Computed values

compound	case	functional	remark	result
the transition state of the gas-phase protolysis CoCp2 + HI → CoCpI + CpH	quartet path	ωB97X-D3(BJ)	-	distance between the H and C atoms of the bond being made 1.88 Å; Mayer bond order between the bond-forming H and C atoms 0.12
reactant complex of the gas-phase reaction Hf(MeCp)2(CH3)2 + HOSiH2OSiH2OH → Hf(OSiH2OSiH2OH)(MeCp)(CH3)2 + MeCpH	singlet; second reactant: a molecular model of a pair of neighbouring silanols; surface modeled: silica; MeCpH: 1-methylcyclopentadiene	ωB97X-D3(BJ)	-	H–C distance (bond formed in the reaction) 2.40 Å; Mayer bond order of the H–C bond formed in the reaction 0.03
transition state of the gas-phase protolysis Ru(C2H5)Cp(CO)2 + H2O2 → Ru(OOH)Cp(CO)2 + C2H6	singlet path	ωB97X-D3(BJ)	-	distance between the H and C atoms of the bond being made 1.31 Å; Mayer bond order between the bond-forming H and C atoms 0.49
the gas-phase reaction Mo(MeCp)(CO)2(NO) + C6H5OH → Mo(OC6H5)(CO)2(NO) + MeCpH	second reactant: a molecular model of a phenolic hydroxyl; surface modeled: an oxidised carbon mask, or a resist; MeCpH: 1-methylcyclopentadiene	ωB97X-D3(BJ)	-	new H–C bond length in the second product 1.11 Å; Mayer's bond order for the new hydrogen-carbon bond in the second-listed product 0.92
transition state of the gas-phase reaction HfCpCl3 + Si(NH2)4 → Hf(NHSi(NH2)3)Cl3 + CpH	singlet path; second reactant: a molecular model of an amino group; surface modeled: silicon nitride	ωB97X-D3(BJ)	another of the model's groups binds in the highest saddle, which may lie too low	distance between the H and C atoms of the bond being made 1.32 Å; Mayer bond order between the bond-forming H and C atoms 0.56
the reactant complex of the gas-phase silylation AlH(CH3)2 + SiH2Cl2 → AlH(SiHCl2)(CH3) + CH4	singlet	ωB97X-D3(BJ)	-	H–C distance (bond formed in the reaction) 3.90 Å; Mayer bond order of the H–C bond formed in the reaction 0.00
transition state of the gas-phase silylation Cu(P(CH3)3)Cp + SiH4 → Cu(P(CH3)3)(SiH3) + CpH	singlet path	ωB97X-D3(BJ)	-	distance between the H and C atoms of the bond being made 1.49 Å; Mayer bond order between the bond-forming H and C atoms 0.38
gas-phase reaction Al(CH3)3 + Si(OH)(NH2)3 → Al(OSi(NH2)3)(CH3)2 + CH4	second reactant: a molecular model of a silanol on nitride; surface modeled: silicon nitride	ωB97X-D3(BJ)	-	new H–C bond length in the second product 1.10 Å; Mayer's bond order for the new hydrogen-carbon bond in the second-listed product 1.00
transition state for protolytic elimination of CH₄ from Al(CH₃)₃ + HN(CH₃)₂ to form Al(N(CH₃)₂)(CH₃)₂ in the gas phase	singlet path	ωB97X-D3(BJ)	-	distance between the H and C atoms of the bond being made 1.41 Å; Mayer bond order between the bond-forming H and C atoms 0.48
reactant complex of the gas-phase reaction Hf(N(CH3)2)3Cp + Si(NH2)4 → Hf(NHSi(NH2)3)(N(CH3)2)3 + CpH	singlet; second reactant: a molecular model of an amino group; surface modeled: silicon nitride	ωB97X-D3(BJ)	-	H–C distance (bond formed in the reaction) 3.13 Å; Mayer bond order of the H–C bond formed in the reaction 0.00
the product complex of the gas-phase reaction Hf(CH3O)(MeCp)2(CH3) + Si(NH2)4 → Hf(NHSi(NH2)3)(CH3O)(MeCp)(CH3) + MeCpH	singlet; second reactant: a molecular model of an amino group; surface modeled: silicon nitride; MeCpH: 1-methylcyclopentadiene	ωB97X-D3(BJ)	-	H–C distance (bond formed in the reaction) 1.11 Å; Mayer bond order of the H–C bond formed in the reaction 0.88
product complex of the gas-phase silylation Rh(EtCp)(CO)2 + SiH4 → Rh(SiH3)(CO)2 + EtCpH	singlet; EtCpH: 1-ethylcyclopentadiene	ωB97X-D3(BJ)	-	H–C distance (bond formed in the reaction) 1.10 Å; Mayer bond order of the H–C bond formed in the reaction 0.95